Simulation summary

Formula; System; Theory; Remark; Result
bare (0001)-oriented β-Si3N4 surface; "surface Si atom (bonded to 3 N, and to O of the adsorbate; 0.3 Å below the adsorbate-free surface's top heavy atom; Si-N 1.70 to 1.76 Å, Si-adsorbate O 1.65 Å) beside intact adsorbed Si(OEt)4, surface concentration Γ = 0.67 nm⁻²"; HSE06 ΔSCF on r2SCAN+rVV10 geometries; "its lab check passed, but had no case like this; the surface is metastable, as it has a lower form; partly dissociated, with a bond stretched by over 18%"; "Si 2p3/2 core ionization energy (relative to the vacuum level of the surface with no adsorbate, calibrated using one experimental peak) 107.81 eV; Si 2p3/2 chemical shift referenced to the substrate's own Si 2p3/2 line 1.00 eV"
bare C54-TiSi2(001); "surface Si atom (bonded to Si and 4 Ti, and to Ti of the adsorbate; 0.1 Å below the adsorbate-free surface's top heavy atom; one of 2 alike) beside intact adsorbed TiF4, coverage 0.64 per nm²"; r2SCAN ΔSCF on r2SCAN+rVV10 geometries; "its lab check passed, but had no case like this; the thin slab distorts; the surface is metastable, as it has a lower form"; "Si 2p3/2 binding energy (referenced to the Fermi level, calibrated to one measured line) 98.90 eV; Si 2p3/2 chemical shift referenced to the substrate's own Si 2p3/2 line -0.07 eV; initial-state term of ΔE_B(Si 2p3/2) relative to the substrate line 0.04 eV; final-state (screening) contribution to the Si 2p3/2 binding energy shift from the substrate line -0.11 eV"
(2×1)-reconstructed Si(100) surface with each dimer atom capped by one H; "surface Si atom (bonded to H and 2 Si, and to O of the adsorbate; 0.1 Å above the adsorbate-free surface's top heavy atom) beside intact adsorbed OH, surface concentration Γ = 0.85 nm⁻²"; r2SCAN ΔSCF on r2SCAN+rVV10 geometries; "its lab check passed, but had no case like this; a bond of the surface opens"; "Si 2p3/2 core ionization energy (relative to the vacuum level of the surface with no adsorbate, calibrated using one experimental peak) 104.94 eV; Si 2p3/2 chemical shift referenced to the substrate's own Si 2p3/2 line 1.10 eV; initial-state term of ΔE_B(Si 2p3/2) relative to the substrate line 0.46 eV; final-state (screening) contribution to the Si 2p3/2 binding energy shift from the substrate line 0.64 eV"
clean 4H-SiC(11-20) surface; "surface Si atom (bonded to H and 3 C; level with the adsorbate-free surface's top heavy atom) beside reacted PH3 (split into PH2 (on C) and H (on Si)), surface concentration Γ = 0.93 nm⁻²"; r2SCAN ΔSCF on r2SCAN+rVV10 geometries; "its lab check passed, but had no case like this; other products may be lower"; "Si 2p3/2 core ionization energy (relative to the vacuum level of the surface with no adsorbate, calibrated using one experimental peak) 105.39 eV; Si 2p3/2 chemical shift referenced to the substrate's own Si 2p3/2 line -0.15 eV; initial-state term of ΔE_B(Si 2p3/2) relative to the substrate line -0.42 eV; final-state (screening) contribution to the Si 2p3/2 binding energy shift from the substrate line 0.27 eV"
Rh(111) (clean surface); "Si atom (in C3H9Si; bonded to 3 C, and to Rh of the surface) of the adsorbed product of the step SiMe3(NMe2) → SiMe3* + NMe2*, surface concentration Γ = 1.01 nm⁻²"; RPBE ΔSCF on r2SCAN+rVV10 geometries; "its lab check passed, but had no case like this; the product may have lower forms"; Si 2p3/2 binding energy (referenced to the Fermi level, calibrated to one measured line) 99.10 eV
Cu2O(111) (clean surface); "Si atom (in SiH3; bonded to 3 H, and to O and Cu of the surface) of reacted SiH4 (split into SiH3 (on Cu and O) and H (on Cu)), surface concentration Γ = 0.81 nm⁻²"; r2SCAN ΔSCF on r2SCAN+rVV10 geometries; "its lab check passed, but had no case like this; another termination may be more stable; the surface is metastable, as it has a lower form; includes a rearrangement of the slab; other products may be lower"; Si 2p3/2 core ionization energy (relative to the vacuum level of the surface with no adsorbate, calibrated using one experimental peak) 106.36 eV
fluorinated bixbyite In2O3(111), with 3.4 bridging F per nm²; "Si atom (in C3H9Si; bonded to 3 C, and to F of the surface) of reacted SiMe3Cl (split into C3H9FSi (with F from the slab, with no bond to the surface) and Cl (on In)), coverage 0.56 per nm²"; r2SCAN ΔSCF on r2SCAN+rVV10 geometries; "its lab check passed, but had no case like this; other products may be lower"; Si 2p3/2 core ionization energy (relative to the vacuum level of the surface with no adsorbate, calibrated using one experimental peak) 107.19 eV
Cl-terminated Si0.5Ge0.5(100)-(2×1) (one Cl per dimer atom); "Si atom (in C6H16NSi; bonded to 2 H and N, and to Cl of the surface) of reacted SiH3(NiPr2) (split into C6H16ClNSi (with Cl from the slab, with no bond to the surface) and H (on Ge)), surface concentration Γ = 0.82 nm⁻²"; PBEsol ΔSCF on r2SCAN+rVV10 geometries; "its lab check passed, but had no case like this; one random arrangement of the alloy; other products may be lower"; "Si 2p3/2 core ionization energy (relative to the vacuum level of the surface with no adsorbate, calibrated using one experimental peak) 106.26 eV; Si 2p3/2 chemical shift referenced to the substrate's own Si 2p3/2 line 0.89 eV"
dehydrated amorphous SiO2 with strained, exposed Si sites and 1.4 free OH/nm²; Si atom (bonded to 3 O and C) of intact adsorbed (3-aminopropyl)triethoxysilane, surface concentration Γ = 0.69 nm⁻²; PBEsol ΔSCF on r2SCAN+rVV10 geometries; "its lab check passed, but had no case like this; one small patch, and a learned potential made the glass; the surface is metastable, as it has a lower form"; "Si 2p3/2 core ionization energy (relative to the vacuum level of the surface with no adsorbate, calibrated using one experimental peak) 107.62 eV; Si 2p3/2 chemical shift referenced to the substrate's own Si 2p3/2 line -0.95 eV"
clean m-HfO2(-111); Si atom (bonded to H and 3 N, and to O of the surface) of intact adsorbed SiH(NMe2)3, surface concentration Γ = 0.76 nm⁻²; HSE06 ΔSCF on r2SCAN+rVV10 geometries; its lab check passed, but had no case like this; Si 2p3/2 core ionization energy (relative to the vacuum level of the surface with no adsorbate, calibrated using one experimental peak) 107.05 eV
Cu(111) (clean surface); Si atom (bonded to 4 O) of intact adsorbed Si(OEt)4, surface concentration Γ = 0.67 nm⁻²; r2SCAN ΔSCF on r2SCAN+rVV10 geometries; its lab check passed, but had no case like this; Si 2p3/2 binding energy (referenced to the Fermi level, calibrated to one measured line) 103.05 eV
bare AlN(10-10); "Si atom (in C5H16NSi2; bonded to N and 2 C, and to N of the surface) of reacted SiMe3(NHSiMe3) (split into C5H16NSi2 (on Al and N) and CH3 (on Al)), coverage 0.59 per nm²"; PBEsol ΔSCF on r2SCAN+rVV10 geometries; "its lab check passed, but had no case like this; other products may be lower"; Si 2p3/2 core ionization energy (relative to the vacuum level of the surface with no adsorbate, calibrated using one experimental peak) 106.21 eV
clean (0001) face of Al2O3 in the alpha phase; "Si atom (in Cl2Si; bonded to 2 Cl, and to 3 O of the surface) of the adsorbed product of the step SiCl3* → SiCl2* + Cl* (earlier: Si2Cl6 dissociates at its bond to SiCl3; SiCl3 = trichlorosilyl), surface concentration Γ = 0.73 nm⁻²"; PBEsol ΔSCF on r2SCAN+rVV10 geometries; "its lab check passed, but had no case like this; the product may have lower forms; less sure, as electrons probably drifted into a level that the hole pulls down"; Si 2p3/2 core ionization energy (relative to the vacuum level of the surface with no adsorbate, calibrated using one experimental peak) 108.61 eV